At the DFT (r2SCAN) level, AlAgGeSe4 (space group I-4) shows an εs of 9.
According to DFT (r2SCAN), ULi3O4 (space group I4/mmm) (+3% uniaxial strain along [100]) (remark: doubtful) has a lowest ω_opt(Γ) (< 0 if imaginary) of 112.2 cm-1.
According to DFT (r2SCAN), GaIn3As4 (space group Amm2) has an E_f of -0.4 eV per atom.
At the M08-HX level, AuBa2Sb (space group Fm-3m) (+4.5% biaxial strain in the (001) plane) shows a calculated band gap of 2.6 eV.